Computed values

* C6H16Al2Cl4N2 (P-1): r2SCAN+D3(BJ) longest distance from Cl to its first shell of neighbours 2.117 Å